DFT results

K$_2$YBiSe$_3$S (space group Pm) by r²SCAN -> relative permittivity ε$_r$ (electronic contribution, averaged over directions) 6.050, static refractive index n(0) averaged over directions 2.460
ordered In$_{0.5}$Ga$_{0.5}$S$_{0.5}$Se$_{0.5}$ (space group P6$_3$mc), +2.25% shear deformation between [1$\bar{1}$00] and [0001] by HISS -> computed bandgap energy 2.01 eV